DFT results

| Crystal | Space group | Case | Theory | Remark | Result |
|---|---|---|---|---|---|
| (10-10) rhombohedral La4AsTe3 surface | R-3m | t_film = 6.4 Å | SG4 | - | density of states within about 0.2 eV of the Fermi level 0.843 states/eV per atom |
| RuNi4 | I4/m | (110) surface, 11.9 Å film | LDA | - | density of states within about 0.2 eV of the Fermi level 1.707 states/eV per atom |
| NpIr2Si2 | P4/nmm | - | r2SCAN | not the ground state | density of states within about 0.2 eV of the Fermi level 0.727 states/eV per atom; spin polarisation near the Fermi level 45.73 %; largest spin moment on one atom 3.523 μB |
| (10-10) rhombohedral BaPd2Au surface | R-3m | t_film = 8.0 Å | r2SCAN | - | density of states within about 0.2 eV of the Fermi level 0.436 states/eV per atom |
| VRh5 | - | thin (010)-oriented layer, approx. thickness 11 Å, Pd instead of the outermost Rh | TM | - | density of states within about 0.2 eV of the Fermi level 1.032 states/eV per atom |
| tetragonal Mg2Y3In | P4/mmm | - | r2SCAN | - | density of states within about 0.2 eV of the Fermi level 0.883 states/eV per atom |
| (100) tetragonal MgIn2Ga2 surface | P4/mbm | t_film = 7.2 Å | PBEsol | doubtful | density of states within about 0.2 eV of the Fermi level 0.399 states/eV per atom |
| Zr2NbRh | P4/mmm | (110) surface, 11.6 Å film | r2SCAN | - | density of states within about 0.2 eV of the Fermi level 1.117 states/eV per atom |
| (101) tetragonal LuPb2 surface | I4/mmm | t_film = 3.6 Å | HSE06 | - | density of states within about 0.2 eV of the Fermi level 0.486 states/eV per atom |
| Zr2RuZn | P4/mmm | - | TASK | - | density of states within about 0.2 eV of the Fermi level 0.377 states/eV per atom |
| Sc5Co4Ga | P4/mmm | (110) surface, 8.8 Å film | HSE06 | - | density of states within about 0.2 eV of the Fermi level 0.298 states/eV per atom; largest spin moment on one atom 1.723 μB |
| tetragonal RhNi4Al5 | P4/mmm | - | HSE03 | - | density of states within about 0.2 eV of the Fermi level 0.301 states/eV per atom |
| (001) orthorhombic La2PtAs surface | Cmcm | t_film = 8.7 Å | r2SCAN | - | density of states within about 0.2 eV of the Fermi level 0.509 states/eV per atom |
| orthorhombic ZrInSn | Cmcm | - | r2SCAN+SOC | - | density of states within about 0.2 eV of the Fermi level 0.479 states/eV per atom |
| (101) tetragonal MoCo3Al2 surface | P4/mmm | t_film = 13.1 Å | v2-sregTM | - | density of states within about 0.2 eV of the Fermi level 0.599 states/eV per atom |
| BaRh2In | R-3m | (10-10) surface, 4.0 Å film | PBEsol | - | density of states within about 0.2 eV of the Fermi level 0.659 states/eV per atom |
| (100) orthorhombic AgCu9 surface | Cmmm | t_film = 7.3 Å | r2SCAN+SOC | doubtful: the k-mesh, or the interpolation on it, may be too coarse | density of states within about 0.2 eV of the Fermi level 0.293 states/eV per atom |
| 1T-TaS2 | - | 2D sheet, layer count 2 | rev-vdW-DF2 | - | density of states within about 0.2 eV of the Fermi level 0.522 states/eV per atom |
| (110) tetragonal Ca3Zn2Ga surface | P4/mmm | t_film = 7.6 Å | r2SCAN | doubtful | density of states within about 0.2 eV of the Fermi level 0.793 states/eV per atom |
| (10-10) rhombohedral Mg5In surface | R32 | t_film = 9.5 Å | r2SCAN | - | density of states within about 0.2 eV of the Fermi level 0.433 states/eV per atom |
| monoclinic Cr2ZrS4 | C2/m | - | LDA+SOC | - | density of states within about 0.2 eV of the Fermi level 0.518 states/eV per atom; largest spin moment on one atom 2.576 μB; largest orbital moment on one atom, in size 0.015 μB |
| tetragonal NbZnGa | P4/nmm | - | HISS | - | density of states within about 0.2 eV of the Fermi level 0.166 states/eV per atom |
| Pd8Au3 | - | thin (100)-oriented layer, ~8 Å slab cut parallel to {510} of the cubic parent structure, with Pt occupying the outermost Pd sites | OFR2 | - | density of states within about 0.2 eV of the Fermi level 1.496 states/eV per atom |
| Ag4Cu | I4/m | (110) surface, 13.4 Å film | r2SCAN | - | density of states within about 0.2 eV of the Fermi level 0.270 states/eV per atom |
| Ba2SrZn | - | thin (110)-oriented layer, approx. thickness 8 Å, La instead of the outermost Ba | PBEsol | - | density of states within about 0.2 eV of the Fermi level 1.399 states/eV per atom |
| TaNi4Ga | C2/m | (100) surface, 4.2 Å film | r2SCAN | - | density of states within about 0.2 eV of the Fermi level 0.579 states/eV per atom |
| Y3NiIn5 | - | thin (10-10)-oriented layer, around 13 Å in thickness, indices relative to the ordered structure's axes | TASK | - | density of states within about 0.2 eV of the Fermi level 0.393 states/eV per atom |
| (100) tetragonal SrAg2GeSi surface | I4mm | t_film = 8.7 Å | r2SCAN | - | density of states within about 0.2 eV of the Fermi level 0.324 states/eV per atom |
| In2AuCoSb2 | - | thin (11-20)-oriented layer, approximately 9 Å thick, indexed in the ordered unit cell, with Sn on the outermost In sites | HSE06 | - | density of states within about 0.2 eV of the Fermi level 0.447 states/eV per atom |
| Sr2Ni2Sn2N | C2/m | (010) surface, 4.2 Å film | HSE06 | - | density of states within about 0.2 eV of the Fermi level 0.455 states/eV per atom |
| (10-10) rhombohedral Y2GaTe surface | R-3m | t_film = 9.3 Å | HSE06 | - | density of states within about 0.2 eV of the Fermi level 0.629 states/eV per atom |
| Sc6Zn5Sn | - | thin (010)-oriented layer, ~7 Å slab cut parallel to {110} of the cubic parent structure, with Zr occupying the outermost Sc sites | r2SCAN | - | density of states within about 0.2 eV of the Fermi level 1.028 states/eV per atom |